Q: What does PBEsol give for HfBi2BaO6 (R3) (remark: without LO-TO splitting)?
A: The maximum zone-center phonon frequency (no LO-TO splitting) is 598 cm^-1.

Task: estimate the PBEsol result for Co2NbMg (Fm-3m) (remark: without LO-TO splitting).
Answer: maximum zone-center phonon frequency (no LO-TO splitting) 347 cm^-1